Simulation summary

Task: estimate the r²SCAN + harmonic transition-state theory result for B migration by the interstitial mechanism in Ta2C [P-3m1] (in the fastest direction, within the (001) plane) (remark: not checked against measurements; one saddle of the network is mostly a move of host atoms, with an assumed prefactor; a lower path may have been missed).
Answer: common logarithm of the diffusion constant in m² s⁻¹ at 100 °C -55.9, common logarithm of the diffusion constant in m² s⁻¹ at 400 °C -33.6, common logarithm of the diffusion constant in m² s⁻¹ at 800 °C -23.3, effective activation energy of diffusivity, −kB d(ln D)/d(1/T), at 400 °C 3.71 eV and log₁₀ of the diffusivity prefactor in m²/s at 400 °C -5.9

Q: What does r2SCAN meta-GGA give for a P self-interstitial in indium phosphide (net magnetization 1 μB (q = 0), 0 μB (q = -1)) (remark: one charge would lose its carrier to a band)?
A: The configuration-coordinate difference ΔQ between the q = 0 and q = -1 equilibrium geometries is 7.75 amu^½ Å and the peak atomic displacement for the 0/-1 charge-state pair is 0.37 Å.

Task: estimate the r²SCAN with HSE06 band edges result for an interstitial As atom in Zn4SeS3 [P-43m, No. 215] (ordered alloy, at the chemical-potential limit that minimizes the defect formation energy, μ_As = 0 eV referenced to the element) (remark: a lower state may be missing; an unsure finite-size correction; not checked against measurements).
Answer: E_form at the VBM (q = +4) 2.01 eV

Task: estimate the r²SCAN-D4/SMD//B3LYP-D4 with 12 explicit outer waters result for the reaction [Sn(H2PO4)(H2O)4]⁺ + H2PO4⁻ ⇌ [Sn(H2PO4)2(H2O)] + 3 H2O in aqueous solution (ligand, in any protonation state: phosphate) (remark: the same calculation in ωB97M-V/SMD missed its lab check; the method's mean absolute error on like measurements is 2.9 log units).
Answer: log K for binding at 25 °C 0.4

Q: What does B2GP-PLYP-D3(BJ)//ωB97X-D3(BJ) give for the gas-phase dissociative electron attachment e⁻ + Pt(CO)3(NMe3) → Pt(CO)3⁻ + NMe3 (remark: not checked against measurements)?
A: The thermochemical threshold at 0 K is -0.77 eV.

Task: estimate the r2SCAN meta-GGA result for an In atom (with a share of the trapped electrons; neighbours O at 2.06, 2.11, 2.20 and 2.21 Å; nearest metal Zn at 3.06 Å; 2.06 Å from the defect) at an O vacancy (charge 0; the missing O was bonded to 3 In and 1 Zn; nearest metals In at 2.1 Å, Zn at 2.1 Å, In at 2.1 Å, In at 2.4 Å and In at 3.8 Å) in amorphous In-Zn-O with In:Zn = 5:1 (remark: such values missed their lab check, which had only other elements; a learned potential made the glass; it may ionize in a larger cell).
Answer: C_Q(¹¹⁵In) 152 MHz and EFG tensor asymmetry 0.86

Task: estimate the r²SCAN ΔSCF on r²SCAN+rVV10 geometries result for a surface Hf atom (bonded to 6 O, and to N of the adsorbate; 3.0 Å below the adsorbate-free surface's top heavy atom) beside the adsorbed product of the step O-Hf(NMe2)3* + H2O → O-Hf(NMe2)2(OH)* + HNMe2 (earlier: Hf(NMe2)4 binds at O-H and loses NMe2 as HNMe2) on am-HfO2 with a surface OH concentration of 6.7 per nm² (adsorbate coverage of 0.84 per nm²) (remark: its lab check passed, but had no case like this; one small patch, and a learned potential made the glass; the product may have lower forms; less sure for a transition metal in a compound).
Answer: Hf 4f7/2 binding energy shift relative to the substrate peak 0.46 eV, initial-state contribution to the substrate-referenced hafnium 4f7/2 binding-energy shift 0.45 eV and final-state term of ΔEB(Hf 4f7/2) relative to the substrate peak 0.01 eV

Q: What does rev-vdW-DF2 give for the band of the symmetric C-H stretch of CH3 bonded to C (2 modes per cell) at the reacting site after the step O-SiMe3* + AlMe2(OiPr) → O-AlMe(OiPr)* + SiMe4 (earlier: SiMe3(NMe2) binds at O-H and loses NMe2 as HNMe2) on (101)-oriented alpha-cristobalite SiO2 with 4.9 Q3 Si-OH surface sites per nm² (supercell cross-section 1.6 nm²) (remark: such values missed their lab check in r2SCAN+rVV10; the product may have lower forms)?
A: The intensity-weighted mean harmonic frequency is 2937 1/cm.